Within r²SCAN, Ba$_3$Ni$_2$O$_6$ [I4/mmm] is found to have a shear modulus of 50.8 GPa and an elastic modulus (E) of 131 GPa.
SrFeO(BO$_3$) [Pnma] was studied in r²SCAN+U, where its crystallographic density D$_x$ equals 4.42 g/cm³ and its energy relative to the most stable decomposition products equals 38 meV atom⁻¹.